Calculated properties

formula  space group  case  functional  remark  result
wurtzite GaN  P63mc  Li on Ga's site next to interstitial F, net spin 1 μB at charge -2 and 0 μB at charge -3  DD-r2SCAN + one-dimensional multiphonon theory with HSE06 coupling  the pair isn't bound at some charges; such values missed their lab check badly, and real capture can be far faster  direct nonradiative multiphonon electron capture cross section at T = 300 K, initial charge state -2 1.5e-18 cm²
4H-silicon carbide  -  complex of a vanadium atom occupying a Si lattice site and the C vacancy, on h-site C and h-site Si, spin moment 1 μB for charge +2 and 2 μB for charge +1, metastable state at charge +2  HSE06 + one-dimensional multiphonon theory  such values missed their lab check badly, and real capture can be far faster  direct multiphonon hole capture cross-section at 300 K, charge state +1 4e-18 cm²; direct multiphonon hole capture cross-section at 150 K, charge state +1 7.2e-19 cm²; direct multiphonon hole capture cross-section at 450 K, charge state +1 8.4e-18 cm²; nonradiative hole capture coefficient at 300 K, direct multiphonon emission, for a centre initially in charge state +1 3.6e-11 cm³/s; apparent activation energy E$_σ$ for hole capture at charge +1, from the cross-section near 300 K 0.05 eV
monoclinic HfO2  P21/c  C on O's site next to Sn on Hf's site, on the O site with 3 Hf neighbours at a mean 2.08 Å, net spin 1 μB at charge +1 and 2 μB at charge 0  HISS + one-dimensional multiphonon theory with HSE06 coupling  one charge is never the lowest (negative U); the spin is unsure; one vibration describes it poorly; from an extrapolated curve; other routes probably dominate; such values missed their lab check badly, and real capture can be far faster  direct nonradiative multiphonon electron capture cross section at T = 300 K, initial charge state +1 1.6e-20 cm²